Computed values

With r2SCAN + Kubo-Greenwood on PBEsol geometries, we obtain for O atoms randomly occupying interstitial sites in nickel monoaluminide (NiAl) (Pm-3m) (N_defects/N_sites = 2.8/100, static ions, directional average) (remark: not checked against measurements; not fully relaxed) a residual resistivity of 33.9 μΩ cm and a residual resistivity per defect concentration of 12 μΩ cm per % of sites.